formula & space group & method & remark & result \\
\hline
Mg5Au4In & P4/mmm & r2SCAN & metallic, and in good metals electrons carry most of the heat & Pugh ratio (K/G) 2.83; P-wave velocity V_P 3.46 km s⁻¹; transverse sound velocity 1.70 km s⁻¹; average acoustic velocity 1.91 km s⁻¹; characteristic Debye temperature Θ 214 K; κ_min 0.54 W m⁻¹ K⁻¹ \\
O6 Sb1 Sc1 Sr2 & C2/m, monoclinic & r2SCAN & - & number of electrons in occupied 3d states per Sc atom 1.3; occupied Sc 3d band centre relative to the VBM -2.53 eV; number of electrons in occupied 5s states per Sb atom 0.6; occupied Sb 5s band centre relative to the VBM -7.43 eV; number of electrons in occupied 5p states per Sb atom 1.1; occupied Sb 5p band centre relative to the VBM -4.26 eV \\
Ta5B2P & I4/mcm & r2SCAN & - & real permittivity ε′ at 633 nm 3.3; imaginary part of the relative permittivity at 633 nm 22 \\
O10 Si3 Sr1 Y2 & P-1, triclinic & r2SCAN & - & strontium electric field gradient (V_zz) -7.41 ×10²¹ V/m²; asymmetry parameter η of the Sr EFG tensor 0.57; magnitude of the Sr quadrupole coupling constant 54.6 MHz; Sr NQR frequency ν_NQR (highest line) 8.86 MHz \\
Eu2I3Br & P3m1 & r²SCAN+rVV10 & - & absolute local spin moment on Eu including SOC 6.89 μB; net spin magnetic moment including spin–orbit interaction 13.96 μB per formula unit \\
Mg7In & I4/mmm & r2SCAN & - & number of electrons in occupied 5s states per In atom 1.7; occupied In 5s band centre relative to E_F -5.62 eV; number of electrons in occupied 5p states per In atom 3.7; occupied In 5p band centre relative to E_F -2.50 eV \\
As1 Cs1 Mg1 S3 & P2_1/m, monoclinic & r²SCAN+rVV10 & - & cesium electric field gradient (V_zz) -9.44 ×10²¹ V/m²; asymmetry parameter η of the Cs EFG tensor 0.40; magnitude of the Cs quadrupole coupling constant 0.783 MHz; Cs NQR frequency ν_NQR (highest line) 0.165 MHz; arsenic electric field gradient (V_zz) -15.9 ×10²¹ V/m²; asymmetry parameter η of the As EFG tensor 0.07 \\
Fe2Ge3O8 & C2/m & r²SCAN+U & - & electron effective mass along [010] 0.33 m₀; conduction-band effective mass at 6° from the c axis 0.34 m₀; electron mass in a direction 6° away from the perpendicular to the b–c plane 0.41 m₀ \\